{"compound": "GaIrMg2Sr", "space_group": "P4/mmm", "method": "r²SCAN", "nearest-neighbour bond length d(Ir–Ga) [Å]": 2.41, "nearest-neighbour bond length d(Mg–Ir) [Å]": 2.51, "nearest-neighbour bond length d(Sr–Mg) [Å]": 3.48}
{"compound": "Rh3MnLa2Ge4", "space_group": "P-4m2", "method": "r²SCAN", "per-atom electron population of the occupied Rh(4d) states": 8.3, "occupied Rh 4d band center relative to the Fermi level [eV]": -2.92, "per-atom electron population of the occupied Ge(4s) states": 1.3, "occupied Ge 4s band center relative to the Fermi level [eV]": -9.24, "per-atom electron population of the occupied Ge(4p) states": 2.8, "occupied Ge 4p band center relative to the Fermi level [eV]": -3.36}